Simulation summary

r²SCAN with half a core hole gives an O atom (neighbours Ga at 1.80 Å (which has 4 O), Zn at 1.96 Å (4 O), Zn at 1.96 Å (4 O)) in amorphous phase of In-Ga-Zn-O with 1:1:2 cation stoichiometry (defect-free, melt-quenched sample 2, broadened by 1 eV, energy scale aligned to the experimental peak of ZnO) (remark: not checked against measurements; a learned potential made the glass) an oxygen K-edge photoabsorption cross section at peak 1 of 3 of 1.36 Mb, a σ_abs at O K-edge peak 2 of 3 of 0.64 Mb and an O K-edge XANES intensity at the top of peak 3 of 3 (as a cross section) of 0.56 Mb.
LAK with a full core hole on r²SCAN geometries predicts that an O atom (neighbours Ga at 1.83 Å (which has 4 O), Ga at 1.93 Å (5 O), Zn at 1.95 Å (4 O)) in amorphous InGaZnO4 generated with a cooling rate of 270 K/ps (defect-free, melt-quenched sample 4, broadened by 1 eV, energy scale aligned to the experimental peak of ZnO) (remark: not checked against measurements; a learned potential made the glass) has an O K-edge peak absorption cross section (single peak) of 1.28 Mb.
LAK with a full core hole on r²SCAN geometries gives an O atom (neighbours Ga at 1.91 Å (which has 4 O), Zn at 2.00 Å (4 O), Zn at 2.07 Å (4 O), In at 2.27 Å (5 O)) in amorphous phase of In-Ga-Zn-O with 3:1:2 cation stoichiometry (quenched configuration 3, free of defects, after an energy-lowering rearrangement, broadening width 1 eV, measured ZnO peak used as the energy calibration standard) (remark: not checked against measurements; a learned potential made the glass) an oxygen K-edge photoabsorption cross section at peak 1 of 3 of 1.04 Mb, a σ_abs at O K-edge peak 2 of 3 of 1.01 Mb and an O K-edge XANES intensity at the top of peak 3 of 3 (as a cross section) of 0.52 Mb.
r²SCAN with a full core hole gives an O atom (neighbours Ga at 1.86 Å (which has 4 O), Ga at 1.97 Å (5 O), In at 2.11 Å (6 O); 2.4 Å from the defect) at an O vacancy (charge 0; the missing O was bonded to 2 Ga and 1 Zn; nearest metals Zn at 1.5 Å, Ga at 1.6 Å, Ga at 2.3 Å, Ga at 2.5 Å and Ga at 3.4 Å) in amorphous phase of In-Ga-Zn-O with 2:1:1 cation stoichiometry (broadening of 1 eV, energy axis shifted so the ZnO peak matches experiment) (remark: not checked against measurements; a learned potential made the glass) an oxygen K-edge photoabsorption cross section at peak 1 of 3 of 0.89 Mb, a σ_abs at O K-edge peak 2 of 3 of 0.71 Mb and an O K-edge XANES intensity at the top of peak 3 of 3 (as a cross section) of 0.46 Mb.